First-principles data

We ran HSE06 ΔSCF on r²SCAN geometries on a Ga atom (neighbours O at 1.81, 1.86, 1.87 and 1.88 Å; nearest metal Ga at 3.06 Å; 2.45 Å from the defect) at interstitial H (charge +1; as a hydroxyl; nearest metals Ga at 2.5 Å, Zn at 2.6 Å, Ga at 2.7 Å, In at 2.7 Å and In at 2.8 Å) in amorphous multicomponent oxide with In, Ga and Zn cations in a mole ratio of 1:1:2 (remark: not checked against measurements; a learned potential made the glass; includes a lasting rearrangement of the glass; without the cell's charged background, about 0.2 eV higher per unit of positive charge) and found that its Ga 2p XPS binding energy shift vs. the mean over Ga atoms in the defect-free film is 0.52 eV. When a Ga atom (bonded to 4 O at 1.81 to 2.00 Å; 2.6 Å from the defect's centre; 4.6 Å into the amorphous InGaZnO4 from the interface) at a Ga vacancy with added 2 H (charge +1; 2.1 Å into the amorphous InGaZnO4 from the interface) in a stack of amorphous InGaZnO4 capped with amorphous SiO2 is calculated with PBEsol ΔSCF on HSE06 geometries (remark: atoms' shifts narrowly missed their lab check; one small model of the interface; includes a wider rearrangement of the stack; an unsure alignment; atoms move off their sites), the Ga 2p chemical shift from the average binding energy in the bulk-like region of the amorphous InGaZnO4 in the absence of the defect is 0.83 eV, the initial-state contribution to the Ga 2p core-level shift relative to the mean line position inside defect-free amorphous InGaZnO4 is 0.88 eV and the final-state shift ΔEFS(Ga 2p) vs. the mean line inside a-InGaZnO4 without the defect is -0.05 eV. We ran HSE06 ΔSCF on a Ga atom (bonded to 4 N at 1.93 to 1.95 Å; 3.0 Å from the defect's centre; 3.3 Å into the Al0.25Ga0.75N from the interface at the metal face (0001) of Al0.25Ga0.75N) at interstitial H (charge +1; 1.4 Å into the Al0.25Ga0.75N from the interface at the metal face (0001) of Al0.25Ga0.75N) in a stack of Si3N4 on the polar faces of Al0.25Ga0.75N (remark: atoms' shifts narrowly missed their lab check; one small model of the interface) and found that its Ga 2p core-level shift relative to the mean binding energy inside defect-free Al0.25Ga0.75N is 0.25 eV. We ran HSE06 ΔSCF on r²SCAN geometries on a Ga atom (neighbours O at 1.87, 1.87 and 1.95 Å; H at 1.61 and 2.00 Å; nearest metal Zn at 3.17 Å; 1.61 Å from the defect) at an O vacancy holding two H (charge 0; as two H on metals; the missing O was bonded to 1 In, 1 Ga and 1 Zn; nearest metals Ga at 1.8 Å, Zn at 1.9 Å, In at 2.2 Å, Ga at 3.2 Å and Ga at 3.5 Å) in amorphous multicomponent oxide with In, Ga and Zn cations in a mole ratio of 3:2:1 (remark: not checked against measurements; a learned potential made the glass) and found that its Ga 2p XPS binding energy shift vs. the mean over Ga atoms in the defect-free film is -0.14 eV. We ran HSE06 ΔSCF on r²SCAN geometries on a Ga atom (with a share of the trapped electrons; neighbours O at 1.88, 1.91 and 1.95 Å; nearest metal In at 2.65 Å; 1.81 Å from the defect) at an O vacancy (charge 0; the missing O was bonded to 1 In and 2 Ga; nearest metals In at 1.3 Å, Ga at 1.8 Å, Ga at 2.4 Å, In at 3.3 Å and Zn at 3.5 Å) in amorphous multicomponent oxide with In, Ga and Zn cations in a mole ratio of 2:3:1 (remark: not checked against measurements; a learned potential made the glass) and found that its Ga 2p XPS binding energy shift vs. the mean over Ga atoms in the defect-free film is -0.45 eV. When a Ga atom (neighbours O at 1.82, 1.83, 1.86 and 1.88 Å; nearest metal Ga at 2.78 Å) in amorphous In-Ga oxide (In:Ga = 1:1) (defect-free, quenched sample 7) is calculated with LAK ΔSCF on r²SCAN geometries (remark: not checked against measurements; a learned potential made the glass), the Ga 2p XPS binding energy shift vs. the mean over Ga atoms in the defect-free film is -0.06 eV. When a Ga atom (bonded to 3 N at 1.97 to 2.00 Å and 1 Ga at 2.66 Å; 1.8 Å from the defect's centre; 3.6 Å into the GaN from the interface at the Ga face (0001) of GaN) at an N vacancy (charge -1; 3.9 Å into the GaN from the interface at the Ga face (0001) of GaN) in a stack of SiO2 on the polar faces of GaN is calculated with PBEsol ΔSCF on HSE06 geometries (remark: atoms' shifts narrowly missed their lab check; one small model of the interface), the Ga 2p core-level shift relative to the mean binding energy inside defect-free GaN is -0.78 eV, the Ga 2p initial-state shift with respect to the average binding energy in the interior of the GaN without the defect is -0.33 eV and the Ga 2p final-state shift vs. the average peak position in the interior of the pristine GaN is -0.45 eV. We ran LAK ΔSCF on r²SCAN geometries on a Ga atom (neighbours O at 1.85, 1.88, 1.89 and 1.89 Å; nearest metal Ga at 2.98 Å) in amorphous GaZnO_x (Ga/Zn = 2/1) (undefected host, quenched structure no. 6) (remark: not checked against measurements; a learned potential made the glass) and found that its Ga 2p XPS binding energy shift vs. the mean over Ga atoms in the defect-free film is 0.17 eV. We ran LAK ΔSCF on r²SCAN geometries on a Ga atom (neighbours O at 1.83, 1.84 and 1.86 Å; H at 1.65 Å; nearest metal Zn at 3.08 Å; 1.65 Å from the defect) at an O vacancy holding one H (charge +1; as H on metal; the missing O was bonded to 1 Ga and 2 Zn; nearest metals Ga at 1.8 Å, Zn at 2.1 Å, Zn at 2.8 Å, Zn at 3.2 Å and Zn at 3.3 Å) in amorphous multicomponent oxide with In, Ga and Zn cations in a mole ratio of 1:1:4 (remark: not checked against measurements; a learned potential made the glass; without the cell's charged background, about 0.2 eV higher per unit of positive charge) and found that its Ga 2p XPS binding energy shift vs. the mean over Ga atoms in the defect-free film is 0.63 eV. When a Ga atom (neighbours O at 1.83, 1.85 and 1.90 Å; H at 1.58 Å; nearest metal Ga at 3.01 Å; 1.58 Å from the defect) at an O vacancy holding two H (charge 0; as two H on metals; the missing O was bonded to 2 In and 2 Ga; nearest metals Ga at 2.0 Å, Ga at 2.0 Å, In at 2.6 Å, In at 2.6 Å and Ga at 3.5 Å) in amorphous In-Ga oxide (In:Ga = 2:1) is calculated with r²SCAN ΔSCF (remark: not checked against measurements; a learned potential made the glass), the Ga 2p XPS binding energy shift vs. the mean over Ga atoms in the defect-free film is 0.25 eV. When a Ga atom (bonded to 4 O at 1.82 to 1.90 Å; 3.4 Å from the defect's centre; 1.2 Å into the amorphous InGaZnO4 from the interface) at an O vacancy with added H (charge +3; 0.4 Å into the amorphous InGaZnO4 from the interface) in a stack of amorphous Al2O3 on amorphous InGaZnO4 is calculated with r²SCAN ΔSCF on HSE06 geometries (remark: atoms' shifts narrowly missed their lab check; one small model of the interface; includes a wider rearrangement of the stack; an unsure alignment; atoms move off their sites; the passivant doesn't stay bonded at the defect), the Ga 2p chemical shift from the average binding energy in the bulk-like region of the amorphous InGaZnO4 in the absence of the defect is 1.00 eV. When the Zn-Ga pair (Zn_Al–Ga_Al) in alpha-Al2O3 in R-3c, rhombohedral (charge -1, atom: Ga with 6 O at 1.87 to 2.11 Å, part of the defect) is calculated with r²SCAN ΔSCF (remark: such values missed their lab check, which had only other elements), the Ga 2p core-level binding energy shift relative to substitutional Ga on the Al site in charge state 0 is -0.51 eV, the initial-state term of ΔEB(Ga 2p) (reference: Ga on the Al site, defect charge 0) is -0.52 eV and the core-hole screening contribution to the Ga 2p binding-energy shift with respect to substitutional Ga_Al with charge 0 is 0.01 eV. When a Ga atom (with a share of the trapped electrons; neighbours O at 1.81, 1.86 and 1.89 Å; nearest metal In at 2.66 Å; 2.52 Å from the defect) at an O vacancy holding one H (charge -1; as H on metal; the missing O was bonded to 1 In, 1 Ga and 1 Zn; nearest metals Zn at 1.5 Å, In at 2.1 Å, Ga at 2.5 Å, Zn at 3.3 Å and Zn at 3.4 Å) in amorphous multicomponent oxide with In, Ga and Zn cations in a mole ratio of 5:1:3 is calculated with LAK ΔSCF on r²SCAN geometries (remark: not checked against measurements; a learned potential made the glass; it may ionize in a larger cell; metals trap two of the electrons, and in HSE06 such forms are almost never as stable as charge +1; without the cell's charged background, about 0.2 eV higher per unit of positive charge), the Ga 2p XPS binding energy shift vs. the mean over Ga atoms in the defect-free film is -0.82 eV. When a Ga atom (with a share of the trapped electrons; neighbours O at 1.89, 1.91 and 1.98 Å; nearest metal Ga at 2.52 Å; 1.63 Å from the defect) at an O vacancy (charge 0; the missing O was bonded to 2 Ga and 1 Zn; nearest metals Ga at 1.5 Å, Ga at 1.6 Å, Zn at 2.7 Å, Ga at 3.0 Å and Ga at 3.5 Å) in amorphous multicomponent oxide with In, Ga and Zn cations in a mole ratio of 1:4:1 is calculated with r²SCAN ΔSCF (remark: not checked against measurements; a learned potential made the glass), the Ga 2p XPS binding energy shift vs. the mean over Ga atoms in the defect-free film is -0.31 eV. When a Ga atom (bonded to 5 O at 1.88 to 2.02 Å; bonded to the added O; 0.3 Å into the amorphous InGaZn4O7 from the interface) at interstitial O (charge -2; 0.6 Å into the amorphous Al2O3 from the interface) in a stack of amorphous InGaZn4O7 capped with amorphous Al2O3 is calculated with HSE06 ΔSCF (remark: atoms' shifts narrowly missed their lab check; one small model of the interface; includes a wider rearrangement of the stack), the change in the same atom's Ga 2p binding energy on introducing the defect is -1.10 eV. We ran HSE06 ΔSCF on r²SCAN geometries on a Ga atom (neighbours O at 1.79, 1.83, 1.86 and 1.90 Å; nearest metal Ga at 2.92 Å; 2.4 Å from the defect) at interstitial H (charge +1; as a hydroxyl; nearest metals Ga at 2.4 Å, Ga at 2.4 Å, Ga at 3.0 Å, Ga at 3.1 Å and In at 3.4 Å) in amorphous In-Ga oxide (In:Ga = 1:2) (remark: not checked against measurements; a learned potential made the glass; without the cell's charged background, about 0.2 eV higher per unit of positive charge) and found that its Ga 2p XPS binding energy shift vs. the mean over Ga atoms in the defect-free film is 0.63 eV. We ran PBEsol ΔSCF on r²SCAN geometries on the Te-Be pair (Te_As–Be_Ga) in GaAs (charge 0, atom: Ga with 3 As at 2.43 Å and 1 Te at 2.67 Å, 2.7 Å from the defect) (remark: such values missed their lab check, which had only other elements; one k-point can split like atoms by about 0.3 eV) and found that its Ga 2p BE shift vs. pristine crystal is 0.20 eV. When a Ga atom (bonded to 4 O at 1.82 to 1.88 Å; 2.7 Å from the defect's centre; 5.8 Å into the amorphous InGaZnO4 from the other interface) at an O vacancy (charge +2; 6.5 Å into the amorphous InGaZnO4 from the interface) in a stack of amorphous InGaZnO4 capped with amorphous HfO2 is calculated with HSE06 ΔSCF (remark: atoms' shifts narrowly missed their lab check; one small model of the interface), the Ga 2p chemical shift from the average binding energy in the bulk-like region of the amorphous InGaZnO4 in the absence of the defect is 0.86 eV. When a Ga atom (neighbours O at 1.81, 1.86, 1.86 and 1.87 Å; nearest metal Zn at 2.73 Å) in amorphous GaZnO_x (Ga/Zn = 1/5) (undefected host, quenched structure no. 6) is calculated with r²SCAN ΔSCF (remark: not checked against measurements; a learned potential made the glass), the Ga 2p XPS binding energy shift vs. the mean over Ga atoms in the defect-free film is 0.08 eV. When a Ga atom (bonded to 2 O at 1.85 to 1.88 Å and 2 As at 2.43 to 2.44 Å; 1.9 Å from the defect's centre; 1.0 Å into the In0.5Ga0.5As from the interface) at an O vacancy (charge 0; at the interface) in a stack of Al2O3 on the cation-terminated (001) face of In0.5Ga0.5As is calculated with PBEsol ΔSCF on HSE06 geometries (remark: atoms' shifts narrowly missed their lab check; one small model of the interface; the alloy is an ordered stand-in; includes a wider rearrangement of the stack; its carriers may lie in a trap of the stack's own; atoms move off their sites), the Ga 2p core-level shift relative to the mean binding energy inside defect-free In0.5Ga0.5As is -0.56 eV, the Ga 2p initial-state shift with respect to the average binding energy in the interior of the In0.5Ga0.5As without the defect is -1.11 eV and the Ga 2p final-state shift vs. the average peak position in the interior of the pristine In0.5Ga0.5As is 0.55 eV. We ran HSE06 ΔSCF on r²SCAN geometries on a Ga atom (with a share of the trapped electrons; neighbours O at 1.91, 1.92 and 1.96 Å; nearest metal Ga at 2.48 Å; 1.51 Å from the defect) at an O vacancy (charge 0; the missing O was bonded to 3 Ga; nearest metals Ga at 1.5 Å, Ga at 1.5 Å, Ga at 3.4 Å, Ga at 3.7 Å and Ga at 3.7 Å) in amorphous InGaO_x (In/Ga = 1/5) (remark: not checked against measurements; a learned potential made the glass; includes a lasting rearrangement of the glass) and found that its Ga 2p XPS binding energy shift vs. the mean over Ga atoms in the defect-free film is -0.48 eV. We ran HSE06 ΔSCF on a Ga atom (bonded to 3 N at 1.95 to 2.00 Å; 1.9 Å from the defect's centre; 4.1 Å into the GaN from the interface at the N face (000-1) of GaN) at an N vacancy (charge 0; spin moment 1 μB; 3.6 Å into the GaN from the interface at the N face (000-1) of GaN) in a stack of fully strained Al0.25Ga0.75N on (0001) GaN (remark: atoms' shifts narrowly missed their lab check; one small model of the interface; the alloy is an ordered stand-in; the mean of any spin-split line; includes a move of the unpaired electrons, which photoemission may not show) and found that its change in the same atom's Ga 2p binding energy on introducing the defect is -0.21 eV. When a Ga atom (neighbours O at 1.81, 1.82, 1.83 and 2.00 Å; nearest metal In at 2.96 Å; 2.51 Å from the defect) at interstitial H (charge +1; as a hydroxyl; nearest metals Zn at 2.3 Å, Ga at 2.5 Å, Ga at 2.6 Å, In at 2.6 Å and In at 2.9 Å) in amorphous multicomponent oxide with In, Ga and Zn cations in a mole ratio of 2:1:3 is calculated with HSE06 ΔSCF on r²SCAN geometries (remark: not checked against measurements; a learned potential made the glass; without the cell's charged background, about 0.2 eV higher per unit of positive charge), the Ga 2p XPS binding energy shift vs. the mean over Ga atoms in the defect-free film is -0.17 eV. When a metal with a share of the trapped electrons at an O vacancy (charge 0) in amorphous multicomponent oxide with In, Ga and Zn cations in a mole ratio of 2:1:1 is calculated with HSE06 ΔSCF on r²SCAN geometries (remark: not checked against measurements; a learned potential made the glass; some sites may ionize in a larger cell), the Ga 2p XPS binding-energy shift from the element's average in the defect-free film (mean over 21 Ga-occupied sites) is -0.30 eV, the ΔEB(Ga 2p) relative to the Ga average in the defect-free film (minimum of 21 Ga sites) is -0.81 eV, the highest Ga 2p core-level shift among 21 Ga sites, relative to the mean Ga 2p binding energy of the defect-free film is 0.12 eV, the Ga 2p ΔBE spread (1σ over the 21 selected sites that are Ga) is 0.25 eV, the mean Ga 2p core-level binding-energy shift over the 18 sites bonded to 3 O (relative to the Ga mean in the defect-free film) is -0.33 eV and the mean Ga 2p core-level binding-energy shift over the 3 sites bonded to 4 O (relative to the Ga mean in the defect-free film) is -0.11 eV. We ran LAK ΔSCF on r²SCAN geometries on a Ga atom (neighbours O at 1.82, 1.85 and 1.86 Å; H at 1.65 Å; nearest metal Zn at 3.03 Å; 1.65 Å from the defect) at an O vacancy holding one H (charge +1; as H on metal; the missing O was bonded to 2 Ga and 1 Zn; nearest metals Zn at 1.9 Å, Ga at 2.0 Å, Ga at 3.1 Å, Zn at 3.3 Å and Zn at 3.5 Å) in amorphous Ga-Zn oxide (Ga:Zn = 1:1) (remark: not checked against measurements; a learned potential made the glass; without the cell's charged background, about 0.2 eV higher per unit of positive charge) and found that its Ga 2p XPS binding energy shift vs. the mean over Ga atoms in the defect-free film is 0.12 eV. We ran LAK ΔSCF on r²SCAN geometries on a Ga atom (with a share of the trapped electrons; neighbours O at 1.87, 1.98 and 2.02 Å; nearest metal Ga at 2.55 Å; 1.49 Å from the defect) at an O vacancy (charge 0; the missing O was bonded to 3 Ga; nearest metals Ga at 1.5 Å, Ga at 1.7 Å, Ga at 2.9 Å, Ga at 3.0 Å and Zn at 3.5 Å) in amorphous Ga-Zn oxide (Ga:Zn = 5:1) (remark: not checked against measurements; a learned potential made the glass) and found that its Ga 2p XPS binding energy shift vs. the mean over Ga atoms in the defect-free film is -0.25 eV. When a Ga atom (neighbours O at 1.91, 1.93, 1.98, 2.00 and 2.13 Å; H at 1.73 Å; nearest metal Ga at 2.72 Å; 1.73 Å from the defect) at an O vacancy with one H 2.8 Å away (charge -1; as H on metal; the missing O was bonded to 3 In; the metals nearest to the vacant site are In at 1.9 Å, In at 2.0 Å, In at 2.5 Å, In at 3.1 Å and In at 3.2 Å) in amorphous multicomponent oxide with In, Ga and Zn cations in a mole ratio of 4:2:3 is calculated with LAK ΔSCF on r²SCAN geometries (remark: not checked against measurements; a learned potential made the glass; metals trap two of the electrons, and in HSE06 such forms are almost never as stable as charge +1; without the cell's charged background, about 0.2 eV higher per unit of positive charge), the Ga 2p XPS binding energy shift vs. the mean over Ga atoms in the defect-free film is -0.51 eV. We ran HSE06 ΔSCF on r²SCAN geometries on a Ga atom (neighbours O at 1.82, 1.82 and 1.88 Å; H at 1.62 Å; nearest metal Zn at 2.85 Å; 1.62 Å from the defect) at an O vacancy holding one H (charge +1; as H on metal; the missing O was bonded to 1 Ga and 3 Zn; nearest metals Ga at 1.7 Å, Zn at 2.0 Å, Zn at 2.1 Å, Zn at 2.6 Å and Zn at 3.4 Å) in amorphous multicomponent oxide with In, Ga and Zn cations in a mole ratio of 1:3:6 (remark: not checked against measurements; a learned potential made the glass; without the cell's charged background, about 0.2 eV higher per unit of positive charge) and found that its Ga 2p XPS binding energy shift vs. the mean over Ga atoms in the defect-free film is 0.05 eV. When a Ga atom (bonded to 3 N at 1.90 to 1.94 Å and 1 S at 2.25 Å; bonded to the added S; 1.6 Å into the GaN from the interface at the N face (000-1) of GaN) at an N dangling bond (backed by three Ga) with S in place of the N (charge 0; 0.6 Å into the GaN from the interface at the N face (000-1) of GaN) in a stack of Al2SiO5 layer on the (0001) surface of GaN is calculated with PBEsol ΔSCF on HSE06 geometries (remark: atoms' shifts narrowly missed their lab check; one small model of the interface), the change in the same atom's Ga 2p binding energy on introducing the defect is 0.01 eV, the Ga 2p core-level shift in the initial-state approximation, with respect to the same atom in the absence of the defect is 0.19 eV and the final-state (screening) contribution to the Ga 2p binding energy shift relative to the same atom in the defect-free structure is -0.18 eV. We ran PBEsol ΔSCF on HSE06 geometries on a Ga atom (bonded to 3 N at 1.95 to 1.99 Å and 1 Ga at 2.84 Å; 1.9 Å from the defect's centre; 6.0 Å into the GaN from the interface at the Ga face (0001) of GaN) at an N vacancy (charge 0; spin moment 1 μB; 6.0 Å into the GaN from the interface at the N face (000-1) of GaN) in a stack of Si3N4 on the polar faces of GaN (remark: atoms' shifts narrowly missed their lab check; one small model of the interface; the mean of any spin-split line) and found that its Ga 2p core-level shift relative to the mean binding energy inside defect-free GaN is -0.26 eV. We ran PBEsol ΔSCF on r²SCAN geometries on the F-Ga pair (F_i–Ga_Zr) in monoclinic ZrO2 in P2_1/c, monoclinic (charge 0, on the O site with 3 Zr at 2.05 to 2.16 Å, atom: Ga with 5 O at 1.91 to 2.34 Å, part of the defect) (remark: such values missed their lab check, which had only other elements) and found that its Ga 2p core-level binding energy shift relative to substitutional Ga on the Zr site in charge state -1 is 0.36 eV. We ran LAK ΔSCF on r²SCAN geometries on a Ga atom (neighbours O at 1.84, 1.88 and 1.98 Å; H at 1.61 and 1.78 Å; nearest metal Ga at 3.06 Å; 1.58 Å from the defect) at an O vacancy holding two H (charge 0; as two H on metals; the missing O was bonded to 3 Ga; nearest metals Ga at 1.6 Å, Ga at 2.0 Å, Ga at 2.1 Å, Ga at 3.0 Å and Ga at 3.6 Å) in amorphous Ga2O3 (a-Ga2O3) (remark: not checked against measurements; a learned potential made the glass) and found that its Ga 2p XPS binding energy shift vs. the mean over Ga atoms in the defect-free film is -0.16 eV.